Simulation summary

According to MACE-MPA-0 (machine-learned potential), B<sub>2</sub>Nb<sub>4</sub>SeSn in #187 has a formation energy of -0.57 eV per atom.
At the HSE06 level, AlB<sub>5</sub>N<sub>4</sub>P<sub>2</sub> in #146 (biaxially strained by +1% in the (0001) plane) shows a mean electron effective mass of 0.72 electron masses.
According to r²SCAN, As<sub>5</sub>In<sub>6</sub>P in #21 (biaxially strained by +3% in the (100) plane) has a volume of 28.7 Å³ per atom.
At the TASK level, Li2HgSiS2Se2 in Fmm2 (remark: doubtful) shows a hole mass (harmonic mean over directions) of 1.049 m_e.
According to CHGNet 0.3.0 (machine-learned potential), Mo<sub>3</sub>V<sub>5</sub> in #123 (+2.4% axial strain in the [001] direction) has an energy relative to the unstrained cell of 2.829 meV/atom and a uniaxial stress, positive in tension of 2.757 GPa.
At the PBEsol level, AgCoLa<sub>2</sub> in #11 ([010] axis strained by +1.5%, remaining dimensions unchanged) shows a density of states within about 0.2 eV of the Fermi level of 0.747 states/eV per atom.
At the PET-OMat-S (machine-learned potential) level, Fe<sub>3</sub>HfTa<sub>2</sub> in #123 shows a shear modulus (Hill average) of 66.17 GPa, a Young's modulus (Hill average) of 177.8 GPa, an elastic constant C11 of 291.6 GPa, an elastic constant C12 of 140.7 GPa, an elastic constant C13 of 140.0 GPa and an elastic constant C33 of 279.3 GPa.
According to PBEsol, BiCuSr in #129 has a lowest optical phonon at the zone centre (negative if imaginary) of 37.51 cm⁻¹.